DFT results

When triclinic C20H28N6O6 (P-1) is calculated with r2SCAN+rVV10, the energy separation between the two highest valence bands is 0.03 eV. We ran r²SCAN on Zr6MnSe2 (P-62m) and found that its Zr–Mn nearest-neighbor distance is 2.60 Å and its Zr–Se nearest-neighbor distance is 2.87 Å.